{"formula": "Al2O3/As-terminated In0.5Ga0.5As(001)", "case": "As atom (bonded to 1 As at 2.47 Å, 1 Ga at 2.51 Å and 2 In at 2.65 to 2.68 Å; bonded to the added As; 6.8 Å into the In0.5Ga0.5As from the interface) at As on Ga's site with added H (charge +1; 8.8 Å into the In0.5Ga0.5As from the interface) in a stack", "xc": "r2SCAN ΔSCF on HSE06 geometries", "remark": "atoms' shifts narrowly missed their lab check; one small model of the interface; the alloy is an ordered stand-in", "core-level As 3d binding-energy shift (relative to the same atom without the defect) [eV]": 0.61}
{"formula": "zincblende AlAs", "sg": "F-43m", "case": "C_As-V_As pair, charge +2, atom: As with 4 Al at 2.39 to 2.50 Å, 4.1 Å from the defect", "xc": "PBEsol ΔSCF on r2SCAN geometries", "remark": "such values missed their lab check; one k-point can split like atoms by about 0.3 eV", "core-level As 3d binding-energy shift (relative to the perfect crystal) [eV]": 0.72}